amorphous phase of In-Ga-Zn-O with 1:3:2 cation stoichiometry, O atom (bonded to 1 Ga and 2 Zn; to 2 Ga and 2 Zn without the defect; 2.86 Å from the defect) at an O vacancy (charge +2; the missing O was bonded to 3 Ga; nearest metals Ga at 1.7 Å, Ga at 1.9 Å, Zn at 3.1 Å, Zn at 3.3 Å and Ga at 3.4 Å) / HSE06 on r2SCAN geometries (remark: such values missed their lab check; a learned potential made the glass; includes a lasting rearrangement of the glass) / ¹⁷O C_Q 4.66 MHz
amorphous phase of In-Ga-Zn-O with 1:3:6 cation stoichiometry, In atom (neighbours O at 2.11, 2.12, 2.15 and 2.21 Å; nearest metal Ga at 3.24 Å; 2.31 Å from the defect) with the most spin in its sphere at an O vacancy (charge +1; the missing O was bonded to 3 In and 1 Zn; nearest metals In at 2.3 Å, Zn at 2.5 Å, In at 2.5 Å, In at 2.6 Å and In at 3.0 Å) / r2SCAN (remark: not checked against measurements; a learned potential made the glass; it may ionize in a larger cell; this method's Ga and In couplings were 30 to 70% too small in two measured radicals; the isotropic part lacks core polarization; this form is never the stable one in HSE06) / Fermi contact term for ¹¹⁵In 3017 MHz / smallest-magnitude principal value of the ¹¹⁵In hyperfine tensor 2977 MHz / A_mid(¹¹⁵In) (hyperfine principal value of intermediate magnitude) 2980 MHz / ¹¹⁵In hyperfine interaction along the principal axis of strongest coupling 3094 MHz
underdense amorphous InGaZnO4 of density 5.53 g/cm³, Zn atom (bonded to 4 O; 3.03 Å from the defect) at interstitial H (charge -1; as a hydroxyl; nearest metals Zn at 2.3 Å, Zn at 2.4 Å, Ga at 3.0 Å, In at 3.0 Å and Zn at 3.0 Å) / LAK on r2SCAN geometries (remark: such values missed their lab check; a learned potential made the glass; metals trap two of the electrons, and in HSE06 such forms are almost never as stable as charge +1; includes a lasting rearrangement of the glass; the sign means little, as η is near 1) / C_Q(⁶⁷Zn) 30.7 MHz
beta-Si3N4, interstitial tantalum (Ta_i), charge +1, spin 1, about S6 symmetry, nucleus: N with 3 Si at 1.76 to 1.77 Å and 1 Ta at 2.41 Å, 2.41 Å from the atom with the most spin, mean of 6 alike / HSE06 / ¹⁴N Fermi contact hyperfine constant -0.69 MHz / ¹⁴N anisotropic hyperfine constant b (A∥ = a + 2b) -0.18 MHz / ¹⁴N quadrupole coupling constant e²qQ/h -1.30 MHz / EFG asymmetry parameter η 0.25 / site spin magnetisation (Voronoi-cell integration) 0.027 electrons / N_p↑ − N_p↓ in the atom's PAW sphere -0.004 electrons